Computed values

crystal, system, method, remark, "Mo 3d5/2 core-level binding energy (CLBE, Fermi-level reference, aligned to one measured peak) [eV]", Mo 3d5/2 CLS relative to the substrate component [eV]
"Mo(110), with half a layer of O in threefold hollows (2×1)", "surface Mo atom (bonded to H, O and 10 Mo; 1.1 Å below the adsorbate-free surface's top heavy atom) beside the adsorbed product of the step H2O → OH* + H* (H2O dissociates at a bond to H), coverage 0.89 per nm²", RPBE ΔSCF on r2SCAN+rVV10 geometries, the product may have lower forms, 228.08, 0.18